Calculated properties

Within SevenNet-0 (machine-learned potential), B2 PdCu (Pm-3m) (+2% biaxial strain parallel to (001)) is found to have a lowest zone-center optical phonon frequency (negative if imaginary) of 187.8 cm⁻¹. YLuSi2O7 (C2) was studied in MACE-MPA-0 (machine-learned potential), where its lowest zone-center optical phonon frequency (negative if imaginary) equals 101.2 cm⁻¹. Si2GeSn (P3m1) (+1% biaxial strain in the (0001) plane) was studied in GFN1-xTB (tight binding), where its lowest zone-center optical phonon frequency (negative if imaginary) equals 35.24 cm⁻¹. AuInP2 (P-4m2) (same cell size and shape as InGaP2) was studied in PW91, where its lowest zone-center optical phonon frequency (negative if imaginary) equals 54.41 cm⁻¹. Within GFN1-xTB (tight binding), Ge9Si (I-4m2) is found to have a lowest zone-center optical phonon frequency (negative if imaginary) of 50.08 cm⁻¹. ordered In0.5Ga0.5As (P3m1) (same cell size and shape as InGaP2) was studied in PBE, where its lowest zone-center optical phonon frequency (negative if imaginary) equals 22.75 cm⁻¹. Au2WS4 (P-42m) (+3% uniaxial strain along [110], other dimensions held) was studied in PBE+D3(BJ), where its lowest zone-center optical phonon frequency (negative if imaginary) equals 35.78 cm⁻¹. Within SevenNet-0 (machine-learned potential), Co3Zr3Ge2Si (P-6) is found to have a lowest zone-center optical phonon frequency (negative if imaginary) of 85.97 cm⁻¹. Ga5P4As (R3m) was studied in GFN1-xTB (tight binding), where its lowest zone-center optical phonon frequency (negative if imaginary) equals 44.92 cm⁻¹. stannite copper zinc tin selenide (+1.5% biaxial strain parallel to (100)) was studied in PET-MAD-S 1.6 (machine-learned potential), where its lowest zone-center optical phonon frequency (negative if imaginary) equals 59.93 cm⁻¹. Within SevenNet-l3i5 (machine-learned potential), FeNi3B3 (Cc) is found to have a lowest zone-center optical phonon frequency (negative if imaginary) of 90.30 cm⁻¹. half-Heusler BiMgLi was studied in LDA, where its lowest zone-center optical phonon frequency (negative if imaginary) equals 206.8 cm⁻¹. wurtzite cadmium(II) selenide (+1.6% biaxial strain parallel to (11-20)) was studied in r²SCAN, where its lowest zone-center optical phonon frequency (negative if imaginary) equals 35.06 cm⁻¹. TiSiO4 (titanium orthosilicate) (Cmmm) (-1% biaxial strain parallel to (001)) was studied in PBE, where its lowest zone-center optical phonon frequency (negative if imaginary) equals 66.58 cm⁻¹. Within rev-vdW-DF2, Ge2Si (I-4m2) (+2% biaxial strain parallel to (110), zero out-of-plane strain) is found to have a lowest zone-center optical phonon frequency (negative if imaginary) of 79.55 cm⁻¹. ordered GaSe0.25S0.75 (P3m1) (-1.6% biaxial strain parallel to (0001)) was studied in PBE+D3(BJ), where its lowest zone-center optical phonon frequency (negative if imaginary) equals 19.26 cm⁻¹, its direction-averaged optical dielectric constant equals 6.853 and its directionally averaged long-wavelength refractive index equals 2.618. Al3CuNi2 (Pm) was studied in MACE-MPA-0 (machine-learned potential), where its lowest zone-center optical phonon frequency (negative if imaginary) equals 111.4 cm⁻¹. Within LDA, ordered Ge0.75Si0.25 (P-6m2) (-1.5% uniaxial strain parallel to [0001]) is found to have a lowest zone-center optical phonon frequency (negative if imaginary) of 48.85 cm⁻¹. Within PBE, CdCaO2 (P4/mmm) is found to have a lowest zone-center optical phonon frequency (negative if imaginary) of 128.0 cm⁻¹. Ga2MgH8 (P-3m1) was studied in rev-vdW-DF2, where its lowest zone-center optical phonon frequency (negative if imaginary) equals -47.41 cm⁻¹. Within SevenNet-l3i5+D3(BJ) (machine-learned potential), ordered In0.25Ga0.75Se0.75S0.25 (P3m1) is found to have a lowest zone-center optical phonon frequency (negative if imaginary) of 17.78 cm⁻¹. PdPtFe2 (P4/mmm) was studied in EAM (force field), where its lowest zone-center optical phonon frequency (negative if imaginary) equals 90.54 cm⁻¹. Within PBEsol, cubic Ag2O (Pn-3m) (+0.8% biaxial strain in the (001) plane) is found to have a lowest zone-center optical phonon frequency (negative if imaginary) of 42.39 cm⁻¹. Within MACE-MPA-0 (machine-learned potential), VTa5N3 (Cm) is found to have a lowest zone-center optical phonon frequency (negative if imaginary) of 91.92 cm⁻¹.